Calculations on MgBi₂O₆ (space group P4₂/mnm) (uniaxially strained by +1.5% along [110]) with SevenNet-l3i5 (machine-learned potential) yield a strain energy of 1.846 meV atom⁻¹ and a uniaxial stress (tension positive) of 2.909 GPa.
Calculations on Bi₂GeO₅ (space group Cmc2₁) (ε_biax = +1% in the (100) plane) with PET-OMAD-S (machine-learned potential) yield a strain energy of 0.916 meV atom⁻¹ and an avg. in-plane stress (+ = tension) of 1.001 GPa.
Calculations on TaPd7 (space group I4/mmm) (+3% biaxial strain in the (110) plane, other dimensions held) with GFN1-xTB (tight binding) yield a strain energy of 28.96 meV atom⁻¹ and an avg. in-plane stress (+ = tension) of 9.212 GPa.
With EAM (force field), we obtain for Fe₂Ni₇ (space group P6̄2m) (ε_biax = +1.2% in the (101̄0) plane) a strain energy of 2.915 meV atom⁻¹ and an avg. in-plane stress (+ = tension) of 3.369 GPa.
Calculations on Hf₂Ti₂MoIr₃ (space group I4̄m2) (ε_biax = -0.5% in the (001) plane) with PET-MAD-S 1.6 (machine-learned potential) yield a strain energy of 0.751 meV atom⁻¹ and an avg. in-plane stress (+ = tension) of -1.467 GPa.
With HSE06 hybrid DFT, we obtain for ordered In₀.₄Ga₀.₆P (space group Cm) (uniaxially strained by -1.2% along [010]) a strain energy of 1.289 meV atom⁻¹ and a uniaxial stress (tension positive) of -1.516 GPa.
With EAM (force field), we obtain for Ti₂Ag (space group I4/mmm) (+1.5% strain along the [100] axis, no transverse cell relaxation) a strain energy of 1.960 meV atom⁻¹ and a uniaxial stress (tension positive) of 2.140 GPa.
Calculations on IF₅ (space group Cmc2₁) ((001)-plane biaxial strain: +3%, cell clamped out of plane) with rev-vdW-DF2 yield a strain energy of 1.546 meV atom⁻¹ and an avg. in-plane stress (+ = tension) of 0.476 GPa.
With Stillinger-Weber (force field), we obtain for CdHg3Te4 (space group I-42m) (+2% biaxial strain in the (100) plane) a strain energy of 4.206 meV atom⁻¹ and an avg. in-plane stress (+ = tension) of 0.984 GPa.
With r2SCAN meta-GGA, we obtain for MgPb₄S₅ (space group R3̄m) (uniaxially strained by -0.5% along [112̄0]) a strain energy of 0.136 meV atom⁻¹ and a uniaxial stress (tension positive) of -0.318 GPa.
With PET-OMat-S (machine-learned potential), we obtain for RbUO₃Cl (space group P2₁/m) (+3% strain along the [100] axis, no transverse cell relaxation) a strain energy of 2.733 meV atom⁻¹ and a uniaxial stress (tension positive) of 1.278 GPa.
Calculations on Nb4V2Mo3 (space group P-3m1) (+2% biaxial strain in the (0001) plane) with DFT (PBEsol) (remark: doubtful) yield a strain energy of 9.724 meV atom⁻¹.